First-principles data

formula; theory; remark; energy change upon incorporation by exchange with a surface atom [eV]
lone Cu adatom on a double pseudomorphic Zn layer supported on Cu(100); r2SCAN+rVV10; "a lower site may have been missed; the adatom is metastable, as it's lower once it enters or rearranges the surface; the adatom is partly embedded, or the surface buckles under it; probably depends on the cell's size; the added element's arrangement is assumed"; -0.343